Simulation summary

rev-vdW-DF2//r2SCAN+rVV10 run on pristine MgO(100) surface, reaction MgCl2(PEt3)* + 2 H* (on O) → Mg vacancy holding 2 H + MgCl2(PEt3)(g) at a top Mg atom (originally bonded to 5 O), 1.41 nm² cell (remark: not checked against measurements; a state may be metastable) finished: E_des of the etch product = 2.68 eV
r2SCAN meta-GGA run on C in Fd-3m, cubic, substitutional Ge on the C site at the 90° Shockley partial dislocation, Burgers vector 1/6⟨112⟩, line along ⟨110⟩, glide plane (111), core structure: glide set, with the double-period reconstruction, one defect per 10.1 Å of line finished: nearest-neighbor distance of Ge at the dislocation core, charge state 0 = 1.80 angstrom, Löwdin atomic charge of Ge at the dislocation core (defect charge state 0) = 0.99 e, distance r from the core center, most stable site, charge state 0 = 2.4 angstrom, excess Voronoi volume, in the undecorated dislocation core, of the lowest-energy site for defect charge 0 = 11.8 %
r2SCAN with semicore states run on amorphous In-Ga-Zn oxide (In:Ga:Zn = 1:1:2), O atom (bonded to 2 Ga and 1 Zn at 1.81 to 1.97 Å), defect-free, quenched sample 8 (remark: such values missed their lab check; a learned potential made the glass) finished: ¹⁷O C_Q = 4.83 MHz
r2SCAN+rVV10 run on polar Pca2₁ orthorhombic Hf0.5Zr0.5O2, clamped to the polar phase's (101) plane at +2% biaxial strain, in its own lowest orientation, one quasi-random Hf16Zr16O64 cell (remark: not checked against measurements) finished: ΔE vs. polar Pca21 film = 0.0 meV per formula unit
r2SCAN meta-GGA run on amorphous In-Ga-Zn oxide (In:Ga:Zn = 1:3:6), Ga atom (neighbours O at 1.79, 1.83, 1.89 and 1.93 Å; nearest metal Zn at 3.16 Å; 2.5 Å from the defect) at interstitial H (charge +1; as a hydroxyl; nearest metals Ga at 2.5 Å, Zn at 2.6 Å, In at 3.0 Å, Zn at 3.0 Å and Zn at 3.1 Å) (remark: such values missed their lab check; a learned potential made the glass) finished: ⁷¹Ga quadrupolar coupling constant C_Q = 17.1 MHz, electric field gradient asymmetry parameter = 0.59
r2SCAN on r2SCAN+rVV10 geometries run on a free-standing (11-20) film of 8 cation layers cut from hexagonal (P-3m1) La2O3, indexed on a 3.9 × 3.9 × 6.1 Å cell, with 2 HF taken up on each face per 41 Å² cell (remark: not checked against measurements) finished: surface formation energy (mean of both faces, relative to the crystal and free HF at 0 K) = -0.84 J/m^2, excess energy over bulk hexagonal (P-3m1) and gas-phase HF at 0 K = -271.5 meV per cation, adsorption energy per HF relative to the bare film (negative if favorable) = -2.539 eV
HSE06 hybrid DFT run on ZnO, Mo at the Zn position (Mo_Zn), net spin 0 μB at charge +4 and 1 μB at charge +3 (remark: an unsure charge correction) finished: generalised configuration coordinate offset ΔQ between the +4 and +3 charge states = 3.44 amu^½ Å, largest atomic displacement between the +4 and +3 charge states = 0.16 angstrom
r2SCAN meta-GGA run on Ni2Si in Pnma, orthorhombic, Cd diffusion by exchange with a vacancy, on Ni's site, paired with a vacancy of Ni, axes b < a < c, rich limits set by the pure elements or spontaneous vacancies, ignoring other compounds (remark: this method missed its lab check; diffusion in real samples may be far faster) finished: activation energy of diffusion with equilibrium vacancies, Ni-rich = 2.22 eV, activation energy of diffusion with equilibrium vacancies, Si-rich = 1.43 eV